Computed values

## RhPt2Ge4 in C2/m
r²SCAN results
electronic density of states at the Fermi level N(EF): 0.22 per eV per atom

## RbKSnCl4 in I4mm
r²SCAN+rVV10 results
E_hull: 93 meV per atom
crystal binding energy relative to isolated atoms: 3.26 eV atom⁻¹
calculated density: 2.66 g/cm³
DFT+SOC formation energy: -1.764 eV atom⁻¹

## Y2AlSb in Amm2
r²SCAN+rVV10 results
electronic density of states at the Fermi level N(EF): 0.52 per eV per atom

## orthorhombic Au1 B2 Y2 in Cmmm
r²SCAN results
absorption cross section per unit volume of a small sphere in water from 400 to 700 nm: 26 μm²/μm³
absorption cross section per unit volume of a small sphere in water from 700 to 1350 nm: 7.8 μm²/μm³

## monoclinic Ge1 Li2 Se4 Sn1 in Cm
r²SCAN+rVV10 shifted to the HSE06 gap results
n(589 nm) at 63° from c: 3.00
refractive index at 589 nm in a direction 24° from the a axis: 3.17
refractive index for 589 nm light polarised parallel to the b-axis: 3.75

## tetragonal Rh4 Sc1 Sn3 in I4/mmm
r²SCAN results
ε1 at 633 nm: 2.9
Im(ε) at 633 nm: 15

## tetragonal Au2 Ba1 Ca1 Mg1 in I-4m2
r²SCAN results
calculated energy gap including spin-orbit interaction: 0.00 eV

## tetragonal Ir2 Sn2 Sr1 in I4/mmm
r²SCAN results
absorption cross section per unit volume of a small sphere in water from 400 to 700 nm: 16 μm²/μm³
absorption cross section per unit volume of a small sphere in water from 700 to 1350 nm: 7.4 μm²/μm³